DFT results

PBE+D3(BJ) run on ordered MoS₁.₅Se₀.₅ [C2/m, monoclinic] finished: cell parameter a = 25.09 Å, b = 3.180 Å, cell parameter along the c axis = 5.502 Å, theoretical density = 5.681 g cm⁻³, average nearest-neighbor distance ⟨d_NN⟩ = 2.417 Å, β angle of the conventional unit cell = 102.2 deg
r²SCAN+rVV10 run on Zn2SSe [R3m], (11-20) surface, 5.8 Å film finished: electron affinity (EA) = 3.6 eV